DFT results

According to RPBE//rev-vdW-DF2, atomic H adsorbed on Ru(0001) precovered with 1.3 PhEt per nm² (1.59 nm² cell, PhEt: ethylbenzene) (remark: the same calculation in rev-vdW-DF2 missed its lab check on clean surfaces) has a formation energy relative to H2(g) of -0.44 eV. At the ωB97M-V//ωB97X-D3(BJ) level, the gas-phase dissociation IrCl(CO)3⁻ → Ir(CO)3 + Cl⁻ (remark: not checked against measurements) shows an E_diss at 0 K of 1.96 eV. According to r2SCAN+rVV10, the tetragonal polymorph of ZrO2 (P42/nmc) with 6.25% of its cation sites taken by La and 3.12% by W (fully relaxed Zr29La2WO64 supercell, one special quasi-random structure) has an effective coordination number of La of 7.8, an average length of bonds to La of 2.415 angstrom, an effective coordination number of Zr of 6.6, an average length of bonds to Zr of 2.153 angstrom, an effective coordination number of W of 4.4 and an average length of bonds to W of 1.840 angstrom. At the LAK on r2SCAN geometries level, an In atom (bonded to 5 O; to 4 O without the defect; 3.03 Å from the defect) at an O vacancy holding two H (charge +2; as one H on metal and a hydroxyl; the missing O was bonded to 2 In and 1 Ga; nearest metals Ga at 1.8 Å, In at 2.1 Å, In at 3.0 Å, Ga at 3.7 Å and Ga at 3.7 Å) in a-InGaZnO4 (remark: such values missed their lab check, which had only other elements; a learned potential made the glass) shows a ¹¹⁵In NMR quadrupolar coupling parameter C_Q of 268 MHz. At the ωB97X-D3(BJ) level, gaseous SiMeCl2⁺ (singlet, cation of: dichloro(methyl)silicon) shows a zero-point energy of 1.107 eV, an ω_min (harmonic) of 20 cm^-1 and a highest ν_harm of 3178 cm^-1. According to LAK + defect scattering theory, a Ti vacancy in orthorhombic TiSi2 in Cmcm (remark: not checked against measurements) has an orientationally averaged specific residual resistivity (dilute limit) of 86.3 μΩ cm per at.%. According to r2SCAN-D4//ωB97X-D3(BJ), gaseous MoI (name: molybdenum monoiodide) (remark: not checked against measurements; probably a little low, as the bonds to iodine come out too short) has a vertical EA of 1.25 eV and an anion VDE of 1.53 eV. According to LAK on r2SCAN geometries, an O atom (bonded to 4 In; 3.23 Å from the defect) at interstitial H (charge -1; as a hydroxyl; nearest metals In at 2.5 Å, Ga at 2.5 Å, In at 2.6 Å, In at 2.6 Å and In at 2.9 Å) in amorphous In-Ga-O with In:Ga = 2:1 (remark: such values missed their lab check; a learned potential made the glass; it may ionize in a larger cell; metals trap two of the electrons, and in HSE06 such forms are almost never as stable as charge +1; includes a lasting rearrangement of the glass) has a ¹⁷O quadrupolar coupling constant C_Q of 3.57 MHz. At the transition-state theory on rev-vdW-DF2//r2SCAN+rVV10 level, the reaction Ru(EtCp)2 → Ru(EtCp)* + EtCp* (Ru(EtCp)2 = bis(ethylcyclopentadienyl)ruthenium) on bare TiN(100) (1.16 nm² cell, gas at 10 Pa) (remark: this method missed its lab check on sticking probabilities; a structure isn't fully relaxed; its electronic state is in doubt; with estimated vibrations) shows a lg(r_net / s⁻¹) per site, competing pathways excluded, T = 150 °C of -15.4, a lg(r_net / s⁻¹) per site, competing pathways excluded, T = 250 °C of -12.7, a lg(r_net / s⁻¹) per site, competing pathways excluded, T = 350 °C of -10.8 and a lg(r_net / s⁻¹) per site, competing pathways excluded, T = 450 °C of -9.3. At the binary-encounter-Bethe (BEB) theory on Hartree-Fock orbitals with an ωB97M-V threshold level, gaseous Mo(NtBu)2F2 (name: bis(tert-butylimido)difluoromolybdenum) (remark: not checked against measurements; Hartree-Fock's electronic state may differ from DFT's) shows an electron-impact ionisation rate coefficient for Maxwellian electrons at kT = 2 eV of 4e-16 m³/s, an electron-impact ionisation rate coefficient for Maxwellian electrons at kT = 3 eV of 3.6e-15 m³/s, an electron-impact ionisation rate coefficient for Maxwellian electrons at kT = 5 eV of 2.8e-14 m³/s and an electron-impact ionisation rate coefficient for Maxwellian electrons at kT = 10 eV of 1.7e-13 m³/s. According to r2SCAN+rVV10, W-for-Hf substitution in a freestanding 1T-phase HfSe2 monolayer (remark: a lower bound, as the guest's own compounds aren't counted; not checked against measurements) has an E_form of the neutral defect, Hf-rich, W reference: bcc bulk of 4.41 eV and an E_form of the neutral defect, Se-rich, W reference: bcc bulk of 0.00 eV. According to RPBE-D3//r2SCAN+rVV10, HF on aminated monoclinic-phase HfO2(001), 3.8 μ₂-NH2 and 3.8 μ₂-OH per nm² (molecular adsorption, coverage 0.95 nm⁻²) (remark: not checked against measurements; the surface is metastable, as it has a lower form; at best metastable, as a reacted form is lower in r2SCAN+rVV10) has an E_ads (negative for stable adsorption) of -0.39 eV. According to ωB97M-V/SMD//B3LYP-D4 with no outer waters, the water-solvated [CdF(OH)(H2O)3] complex (distorted trigonal bipyramidal, singlet) (remark: a structure keeps a stray imaginary mode) has a highest occupied orbital eigenvalue εH of -10.113 eV, a LUMO level (possibly a diffuse orbital) of 0.453 eV, a solvation energy from a continuum solvent model of -200.4 kJ mol⁻¹ and a total dipole μ_tot of 11.20 D. According to ωB97M-V without VV10//ωB97X-D3(BJ), gaseous GeMe3(dmae) (name: (2-dimethylaminoethoxy)trimethylgermane) has a magnitude of the dipole moment of 1.74 D. At the DFT-r2SCAN level, an O atom (bonded to 2 In and 2 Zn; 3.24 Å from the defect) at interstitial H (charge -1; as H on metal; nearest metals Ga at 1.8 Å, In at 2.0 Å, Zn at 2.5 Å, In at 3.1 Å and Ga at 3.2 Å) in amorphous indium gallium zinc oxide with an atomic ratio of In:Ga:Zn = 2:1:1 (remark: not checked against measurements; a learned potential made the glass; usually not the lowest form at this charge; without the cell's charged background, about 0.2 eV higher per unit of positive charge; with the core hole its sign may differ) shows an O 1s XPS binding energy shift (initial-state approximation) referenced to the mean of all O sites in the defect-free film of 0.41 eV and a defect-induced initial-state shift in the O 1s binding energy of the same atom of 0.30 eV. At the HISS level, a substitutional nitrogen impurity (N_O) in an amorphous oxide of In and Zn in the atomic ratio 1:1 (former O site (originally 3 × Zn at 1.93/1.95/2.18 Å, 1 × In at 2.05 Å)) (remark: a learned potential made the glass; not checked against measurements, and a related check on crystals missed; a single hole may be bound too weakly; one site in one model) shows an effective correlation energy U_eff of -0.24 eV.